Calculated properties

* hexagonal La2O3 [P-3m1], Sr–Sr complex (Sr_La–Sr_La): DFT-HSE06 E_bind (energy released on pairing) for E_F at midgap -0.09 eV, E_bind (energy released on pairing) for E_F at the CBM -0.09 eV
* ferroelectric orthorhombic HfO2, Al–Al complex (Al_Hf–Al_Hf): DFT-r2SCAN E_bind (energy released on pairing) for Al_Hf^{-1} + Al_Hf^{-1} → (Al_Hf–Al_Hf)^{-2} 0.12 eV
* α-quartz GeO2 [P3121], Al on Ge's site next to Si on Ge's site: DFT-r2SCAN E_bind (energy released on pairing) for Al_Ge^{+1} + Si_Ge^{0} → (Al_Ge–Si_Ge)^{+1} 0.08 eV, E_bind (energy released on pairing) for Al_Ge^{0} + Si_Ge^{0} → (Al_Ge–Si_Ge)^{0} 0.06 eV, E_bind (energy released on pairing) for Al_Ge^{-1} + Si_Ge^{0} → (Al_Ge–Si_Ge)^{-1} 0.02 eV
* α-Al2O3 [R-3c], F–F complex (F_O–F_O): DFT-HSE06 E_bind (energy released on pairing) for E_F at the VBM -0.40 eV, E_bind (energy released on pairing) for E_F at midgap -0.40 eV, E_bind (energy released on pairing) for E_F at the CBM 1.00 eV, E_bind (energy released on pairing) for neutral pair from neutral constituents 2.49 eV
* zincite (ZnO), N–H complex (N_O–H_i): DFT-HSE06 E_bind (energy released on pairing) for N_O^{0} + H_i^{+1} → (N_O–H_i)^{+1} 0.39 eV, E_bind (energy released on pairing) for N_O^{-1} + H_i^{+1} → (N_O–H_i)^{0} 1.50 eV
* monoclinic Ga2O3, C–Zn complex (C_O–Zn_Ga): DFT-HSE06 (remark: the host may rearrange around C_O–Zn_Ga(+5); C_O–Zn_Ga(+5) may not be converged) E_bind (energy released on pairing) for C_O^{+4} + Zn_Ga^{+1} → (C_O–Zn_Ga)^{+5} 4.12 eV
* c-Si, S–Zn complex (S_Si–Zn_Si): DFT-HSE06 E_bind (energy released on pairing) for E_F at the VBM 1.73 eV, E_bind (energy released on pairing) for E_F at midgap 2.55 eV, E_bind (energy released on pairing) for E_F at the CBM 1.79 eV, E_bind (energy released on pairing) for neutral pair from neutral constituents 3.14 eV
* HfZrO4 [Pc], Al on Zr's site next to La on Hf's site, an ordered alloy: DFT-HSE06 (remark: the host may rearrange around Al_Zr–La_Hf(0)) E_bind (energy released on pairing) for Al_Zr^{0} + La_Hf^{0} → (Al_Zr–La_Hf)^{0} 1.42 eV